Relaxed structures from a DFT study of anatase TiO2 with 1 C for Ti in 16 formula units; stress-free

They can include metastable forms, forms that only their symmetry keeps from distorting, and reference structures, such as a clean host or a free molecule. Many lattices were held, and may come from another functional. Learned potentials proposed many of the starting structures, and made any amorphous part.

A crystal, started in the anatase structure (1 C, 32 O and 15 Ti atoms), relaxed in PBEsol with the lattice free:
48
Lattice="7.5891 0.0192 0.0076 0.0192 7.5308 0.0505 0.0095 0.0629 9.5218" pbc="T T T"
Ti 3.873 7.483 0.219
O 7.504 1.895 0.379
O 0.099 5.695 0.391
O 3.658 5.671 0.423
O 3.839 1.903 0.451
O 3.875 3.788 2.013
O 7.536 3.794 1.969
O 0.084 7.535 1.993
O 3.776 7.53 2.084
Ti 3.832 1.945 2.423
Ti 7.577 1.885 2.362
Ti 0.019 5.655 2.418
Ti 3.737 5.609 2.51
O 5.704 1.86 2.775
O 1.907 1.954 2.769
O 1.892 5.559 2.805
O 5.701 5.718 2.82
O 7.583 1.912 4.344
O 3.819 1.943 4.365
O 3.789 5.597 4.409
O 7.594 5.654 4.405
Ti 1.9 1.815 4.676
Ti 5.719 1.949 4.773
Ti 5.714 5.694 4.769
Ti 1.885 5.754 4.892
O 1.926 7.538 4.902
O 5.731 3.814 5.182
O 5.714 7.572 5.197
O 1.863 3.634 5.31
O 5.69 1.934 6.741
O 1.932 5.652 6.763
O 5.565 5.695 6.776
O 1.972 1.617 6.945
Ti 1.889 3.937 7.146
Ti 5.778 7.571 7.147
Ti 5.684 3.821 7.179
O 3.676 0.268 7.564
O 3.787 3.721 7.584
O 7.576 3.807 7.564
O 7.48 7.527 7.608
C 2.503 0.786 7.724
O 1.978 0.414 8.881
O 5.682 3.939 9.142
O 1.89 3.783 9.184
O 5.65 7.552 9.197
Ti 7.517 0.088 9.41
Ti 3.773 3.813 9.52
Ti 7.592 3.865 9.527

A crystal, started in the anatase structure (1 C, 32 O and 15 Ti atoms), relaxed in r2SCAN+rVV10 with the lattice free:
48
Lattice="7.5929 0.0197 0.01 0.0197 7.5379 0.0457 0.0125 0.0571 9.4918" pbc="T T T"
Ti 3.877 7.487 0.207
O 3.853 1.899 0.443
O 7.501 1.892 0.372
O 0.114 5.697 0.379
O 3.652 5.674 0.412
O 3.882 3.787 2.01
O 7.534 3.795 1.969
O 0.097 7.539 1.983
O 3.767 7.534 2.071
Ti 3.832 1.94 2.416
Ti 7.582 1.882 2.356
Ti 0.027 5.66 2.409
Ti 3.74 5.609 2.498
O 5.707 1.85 2.764
O 1.908 1.962 2.759
O 1.895 5.554 2.797
O 5.704 5.727 2.802
O 7.588 1.909 4.338
O 3.821 1.949 4.358
O 3.792 5.601 4.397
O 7.599 5.668 4.398
Ti 1.899 1.82 4.671
Ti 5.713 5.698 4.75
Ti 5.72 1.949 4.76
Ti 1.886 5.768 4.885
O 1.937 7.549 4.885
O 5.738 3.816 5.159
O 5.711 7.577 5.172
O 1.863 3.646 5.29
O 5.701 1.933 6.728
O 1.944 5.659 6.757
O 5.56 5.698 6.758
O 1.967 1.625 6.932
Ti 1.895 3.94 7.127
Ti 5.785 7.574 7.119
Ti 5.692 3.824 7.155
O 3.668 0.276 7.523
O 7.583 3.812 7.536
O 3.793 3.713 7.555
O 7.49 7.525 7.565
C 2.501 0.788 7.696
O 1.981 0.409 8.85
O 5.689 3.944 9.118
O 1.895 3.766 9.161
O 5.66 7.539 9.164
Ti 7.557 7.612 9.42
Ti 3.782 3.806 9.49
Ti 7.599 3.856 9.5

A crystal, started in the anatase structure (1 C, 32 O and 15 Ti atoms), relaxed in LDA with the lattice free:
48
Lattice="7.5223 0.0184 0.0112 0.0184 7.4699 0.0476 0.0141 0.0594 9.4229" pbc="T T T"
Ti 3.838 7.43 0.21
O 3.803 1.88 0.44
O 7.431 1.878 0.374
O 0.106 5.645 0.38
O 3.608 5.624 0.417
O 3.854 3.752 1.992
O 7.467 3.76 1.959
O 0.1 7.472 1.966
O 3.742 7.468 2.066
Ti 7.519 1.87 2.344
Ti 3.793 1.921 2.404
Ti 0.025 5.611 2.392
Ti 3.713 5.562 2.479
O 5.657 1.831 2.75
O 1.893 1.937 2.74
O 1.878 5.505 2.779
O 5.651 5.677 2.782
O 3.785 1.937 4.332
O 7.522 1.896 4.312
O 3.758 5.544 4.37
O 7.527 5.611 4.367
Ti 1.883 1.793 4.65
Ti 5.668 1.93 4.724
Ti 5.659 5.648 4.723
Ti 1.869 5.687 4.846
O 1.919 7.474 4.854
O 5.688 3.781 5.128
O 5.66 7.51 5.138
O 1.846 3.626 5.248
O 5.641 1.914 6.682
O 1.92 5.616 6.712
O 5.509 5.647 6.71
O 1.957 1.614 6.853
Ti 5.635 3.784 7.103
Ti 1.874 3.906 7.079
Ti 5.73 7.506 7.074
O 3.648 0.267 7.47
O 3.755 3.679 7.501
O 7.51 3.768 7.484
O 7.429 7.463 7.517
C 2.483 0.781 7.629
O 1.96 0.418 8.779
O 1.875 3.74 9.093
O 5.632 3.914 9.055
O 5.608 7.48 9.099
Ti 7.471 0.082 9.311
Ti 3.742 3.783 9.426
Ti 7.522 3.828 9.433
